| Formula | Symmetry | System | Theory | Result |
|---|---|---|---|---|
| RhCu12Ga3 | P4/mmm | (001) surface | RPBE | adsorption energy of H by RPBE 0.16 eV; adsorption energy of CH3 by RPBE 0.61 eV; adsorption energy of H less that of CH3 by RPBE -0.46 eV |
| Ba$_{2}$(BO$_{3}$)Br | P$\bar{3}$m1 | - | an estimate of Ce³⁺'s light (r2SCAN+U ΔSCF and a learned potential's force constants) | estimated Stokes shift of Ce³⁺ 0.11 eV; estimated width of each of Ce³⁺'s two emission bands at 300 K 141 meV |